tetragonal Li2AlGaTe4 [I-4, no. 82] / MS2 (remark: doubtful: it includes the strain energy of another functional's geometry) / ΔE_mix vs. I-42d LiGaTe2 and I-42d LiAlTe2 0.529 meV per atom